First-principles data

* AgScSe2 (space group Cm): r2SCAN meta-GGA hole mass (along c) 0.31 m_e, hole mass (along b) 0.46 m_e, hole mass (normal to the bc plane) 1.9 m_e
* C16H12N8PdPtS4 (space group C2/m): r2SCAN+rVV10 hole mass (along a) 2.4 m_e, hole mass (along b) 25 m_e, hole mass (normal to the ab plane) 35 m_e
* BaCaCuO3 (space group C2/m): r2SCAN meta-GGA hole mass (along b) 0.28 m_e, hole mass (at 7° from the normal to the bc plane) 5.1 m_e
* C5H5CuN4 (space group Pca21): r2SCAN+rVV10 hole mass (along c) 3.1 m_e, hole mass (along a) 5.3 m_e, hole mass (along b) 5.4 m_e
* Pb3Cd2O8 (space group C2/m): r2SCAN meta-GGA hole mass (along b) 1.1 m_e, hole mass (at 5° from a) 2.7 m_e, hole mass (at 5° from the normal to the ab plane) 46 m_e
* Tl2ErInI6 (space group R3): r2SCAN+rVV10 hole mass (in the ab plane) 0.69 m_e, hole mass (along c) 2.6 m_e
* K2RaAm2O7 (space group I4/mmm): r2SCAN meta-GGA hole mass (in the ab plane) 6.1 m_e, hole mass (along c) 31 m_e
* Ta3SeI3Br4 (space group P3m1): r2SCAN+rVV10 hole mass (in the ab plane) 7.3 m_e, hole mass (along c) 7.0 m_e
* KAuNpSe3 (space group Cmcm): r2SCAN+rVV10 hole mass (along a) 0.46 m_e, hole mass (along c) 1.5 m_e, hole mass (along b) 30 m_e
* Cs2CdBr3Cl (space group Immm): r2SCAN+rVV10 hole mass (along b) 0.88 m_e, hole mass (along c) 14 m_e, hole mass (along a) 44 m_e
* BaAgAuGeSe4 (space group C2): r2SCAN+rVV10 hole mass (at 16° from the normal to the bc plane) 0.26 m_e, hole mass (along b) 0.52 m_e, hole mass (at 16° from c) 0.68 m_e
* layered LiRhO2 (space group R-3m): r2SCAN meta-GGA hole mass (in the ab plane) 3.3 m_e, hole mass (along c) 5.6 m_e
* MnGeOSe (space group P4/nmm): r2SCAN+rVV10 hole mass (in the ab plane) 0.21 m_e
* Y6PtI10 (space group P-1): r2SCAN+rVV10 hole mass (at 15° from b) 0.83 m_e, hole mass (at 24° from the normal to the bc plane) 2.0 m_e, hole mass (at 6° from the normal to the ab plane) 8.8 m_e
* RbPuVS4 (space group P21/m): r2SCAN+rVV10 hole mass (along b) 7.1 m_e, hole mass (at 13° from a) 8.2 m_e, hole mass (at 13° from the normal to the ab plane) 39 m_e
* FrPuSbO6 (space group C2/m): r2SCAN meta-GGA hole mass (at 4° from the normal to the ab plane) 5.4 m_e, hole mass (at 4° from a) 11 m_e, hole mass (along b) 16 m_e
* Li2NdErSe4 (space group P2/m): r2SCAN meta-GGA hole mass (normal to the bc plane) 0.35 m_e, hole mass (along c) 1.9 m_e, hole mass (along b) 1.9 m_e
* C20H18N2O2S2 (space group P-1): r2SCAN+rVV10 hole mass (at 32° from the normal to the bc plane) 2.0 m_e, hole mass (at 13° from [10−1]) 3.3 m_e, hole mass (at 5° from the normal to the ac plane) 19 m_e
* CrTiTaO6 (space group P42nm): r2SCAN+U hole mass (in the ab plane) 6.1 m_e, hole mass (along c) 8.5 m_e
* EuBr2 (space group P-3m1): r2SCAN+rVV10 hole mass (in the ab plane) 14 m_e
* Fe4TeSe3 (space group Amm2): r2SCAN+rVV10 hole mass (along b) 1.1 m_e, hole mass (along a) 1.2 m_e, hole mass (along c) 40 m_e
* Ge2SiSe6 (space group C2/c): r2SCAN+rVV10 hole mass (at 10° from the normal to the bc plane) 0.97 m_e, hole mass (along b) 1.0 m_e, hole mass (at 10° from c) 3.5 m_e
* TlMnIO6 (space group P312): r2SCAN meta-GGA hole mass (in the ab plane) 1.5 m_e, hole mass (along c) 0.34 m_e
* Y6C3SeS2 (space group C2/m): r2SCAN meta-GGA hole mass (along b) 0.43 m_e, hole mass (at 8° from c) 0.45 m_e, hole mass (at 8° from the normal to the bc plane) 0.52 m_e
* FrHCl6 (space group C2/m): r2SCAN+rVV10 hole mass (at 5° from a) 3.3 m_e, hole mass (at 5° from the normal to the ab plane) 9.5 m_e, hole mass (along b) 16 m_e
* UBrCl2 (space group Cmcm): r2SCAN+rVV10 hole mass (along c) 33 m_e, hole mass (along b) 35 m_e
* Na2Li2IrO4 (space group C2/m): r2SCAN meta-GGA hole mass (at 6° from the normal to the ab plane) 2.7 m_e, hole mass (along b) 3.7 m_e, hole mass (at 6° from a) 37 m_e
* Li4As2O7 (space group P-1): r2SCAN meta-GGA hole mass (at 24° from [10−1]) 3.4 m_e, hole mass (at 20° from [110]) 8.8 m_e, hole mass (at 8° from [01−1]) 29 m_e
* Zr2Pd2AlSb (space group I-42d): r2SCAN meta-GGA hole mass (in the ab plane) 1.2 m_e, hole mass (along c) 3.5 m_e
* Mg14NiCoO16 (space group Pmmm): r2SCAN+U hole mass (along a) 5.1 m_e, hole mass (along b) 10 m_e
* Fr2SiB4O9 (space group C2): r2SCAN meta-GGA hole mass (normal to the bc plane) 5.6 m_e
* C7H2Ag2O6 (space group C2/c): r2SCAN+rVV10 hole mass (at 29° from [10−1]) 2.1 m_e, hole mass (along b) 2.8 m_e, hole mass (at 23° from [101]) 4.4 m_e